Simulation summary

According to r2SCAN+rVV10, the reaction Mg* + SMe2(g) → Mg(SMe2)* at a top Mg atom (originally bonded to 5 Cl) on MgCl2(10-14) slab (1.56 nm² supercell) (remark: not checked against measurements) has an energy of reaction for ligand uptake of -0.92 eV.
At the r2SCAN level, Pd substituting for Ru in amorphous Ru80P20 (mean across local environments, one per site) (remark: a learned potential made the glass) shows a Q_B(Pd) of -0.23 e, a Bader volume of Pd of 14.6 Å^3, a Pd magnetic moment of 0 μ_B and a distance from Pd to its nearest neighbor of 2.38 Å.
According to DD-r2SCAN, a defect pair of the O vacancy and W at the Hf position in monoclinic hafnia (4-fold Hf-coordinated O site, mean distance 2.20 Å, total magnetic moment 2 μB for q = 0 and 3 μB for q = -1, metastable configuration for q = -1) (remark: from an extrapolated curve; such barriers missed their lab check, and real ones can be far lower) has a classical electron capture barrier at charge 0 from the configuration coordinate diagram of 0.00 eV.
At the HSE06 level, an interstitial Co atom in diamond cubic silicon (charge 0, spin 1/2, about D3d symmetry, nucleus: Si with 4 Si at 2.36 Å, 5.9 Å from the atom with the most spin, mean of 12 alike) (remark: not HSE06's ground state; the isotropic part lacks core polarization) shows a smallest-magnitude principal value of the ²⁹Si hyperfine tensor of 4.63 MHz, an intermediate-magnitude principal value of the ²⁹Si hyperfine tensor of 4.86 MHz and a largest-magnitude principal component of A(²⁹Si) of 5.27 MHz.
According to PBEsol ΔSCF on r2SCAN+rVV10 geometries, a C atom (in C8H23N4Ti; bonded to 2 H and N, and to 3 W of the surface; one of 2 alike) of reacted Ti(NMe2)4 (split into C8H23N4Ti (on W) and H (on W)) on adsorbate-free W(110) (adsorbed at a surface density of 0.88 × 10¹⁴ per cm²) (remark: not checked against measurements; other products may be lower) has a core-level C 1s binding-energy shift (relative to C bonded to 3 H and N in gaseous Ti(NMe2)4, a mean over 8 such atoms, after adding the adsorbate-free surface's work function) of -0.34 eV.
According to r2SCAN, an O atom (bonded to 4 In; 3.12 Å from the defect) at an O vacancy (charge +2; the missing O was bonded to 4 In; nearest metals In at 2.3 Å, In at 2.4 Å, In at 2.5 Å, In at 2.8 Å and In at 3.0 Å) in In-Ga-O in the amorphous phase (In:Ga at. ratio 2:1) (remark: not checked against measurements; a learned potential made the glass; without the cell's charged background, about 0.2 eV higher per unit of positive charge; with the core hole its sign may differ) has an initial-state contribution to the O 1s binding energy shift from the average over O atoms in the defect-free film of 0.39 eV and a change in the atom's initial-state O 1s binding energy on introducing the defect of 0.03 eV.
At the optB88-vdW on rev-vdW-DF2 geometries level, an ordered monolayer of the sulfonic acid C12H26O3S (R-SO3H → RSO3* + ½ H2, R = dodecyl) on bare Ag(111) (remark: not checked against measurements; a small difference, which magnifies errors) shows an energy change per molecule added on taking the packing density from 3.47 to 3.97 per nm² (negative if energy is released) of -2.4 eV and an energy change per molecule added on taking the packing density from 3.97 to 4.63 per nm² (negative if energy is released) of -2.5 eV.
According to RPBE//rev-vdW-DF2, (CH3)2NNH2 adsorbed on Ru(0001) precovered with 2.9 PF3 per nm² (1.02 nm² cell) (remark: the same calculation in rev-vdW-DF2 missed its lab check on clean surfaces) has a chemisorption or physisorption energy (negative if bound) of -0.58 eV and a coverage-induced change in adsorption energy from the clean surface (positive if weaker) of -0.09 eV.
According to ωB97X-D3(BJ), the transition state of the gas-phase protolysis Ni(CH2CHCH2)Cp + H2O2 → Ni(OOH)Cp + CH3CHCH2 (singlet pathway) has an imaginary frequency ν‡ (absolute value) of 1310 cm⁻¹ and a sum of Hirshfeld atomic charges Σq over the fragment from reactant 1 of 0.02 e.
At the r2SCAN level, Cu at the In position in cubic InAl3P4 (P-43m) (alloy with ordered site occupancies) (remark: this charge state isn't settled) shows a Q_Bader(Cu), q = +1 of 0.40 e and a Q_Bader(Cu), q = 0 of 0.39 e.
At the r2SCAN with HSE06 band edges level, In on C's site in Si2CN4 (Aea2) (with the pure elements as reservoirs) (remark: not converged with the cell's size; not checked against measurements) shows a formation energy with the Fermi level at midgap of 3.95 eV and a thermodynamically stable charge state at E_F = E_VBM + E_g/2 of -1 e.
At the HSE06 level, B at the P position in zinc-blende aluminum phosphide (F-43m) (atoms exchanged with reservoirs of the pure elements) (remark: not checked against measurements) shows a formation energy at the VBM for charge state +1 of 4.49 eV.
According to r2SCAN+rVV10, Cr-substituted GaN in the rocksalt structure (Cr cation-site fraction 16.7%) (zero stress, one Ga40Cr8N48 special quasirandom structure (SQS)) (remark: an electronic state is unsure) has a Q_Bader(Ga), mean of 1.76 e, a Q_Bader(Cr), mean of 1.63 e and a Q_Bader(N), mean of -1.74 e.
At the r2SCAN level, a defect pair of N at the O position and Hf at the Al position in corundum (aluminum oxide) (charge 0, atom: Hf with 5 O at 1.98 to 2.15 Å and 1 N at 2.01 Å, part of the defect) shows a ground-state partial charge on hafnium from Bader analysis of 2.52 e.
At the r2SCAN-D4/SMD//B3LYP-D4 with no outer waters level, the aqueous conversion of [Hf(C6H8N3O2)(OH)3(H2O)] (capped octahedral, singlet, ligand bound by 1 amine N, 1 carboxyl O and 1 ring N, protonated at ring N) to [Hf(C6H8N3O2)(OH)3] (octahedral, singlet, ligand bound by 1 amine N, 1 carboxyl O and 1 ring N, protonated at ring N) (balanced by liquid water; ligand, in any protonation state: L-histidinate) (remark: not checked against measurements) shows a standard ΔG at 25 °C of -17.5 kJ mol⁻¹.
According to DD-PBE0, H at an interstitial site in amorphous In-Mg oxide (In:Mg = 5:1 at. ratio) (145-atom cell, configuration 5, Fermi energy at the conduction band edge, ½H2 reference) (remark: a learned potential made the glass; not checked against measurements) has a defect formation energy at the lowest-energy site, q = +1 of -1.14 eV, a defect formation energy at the lowest-energy site (q = -1, only the hydride counted for q = -1) of 0.77 eV and an energy of formation at the most favourable site as a hydroxyl group with two neighbouring trapped electrons (charge -1) of 0.34 eV.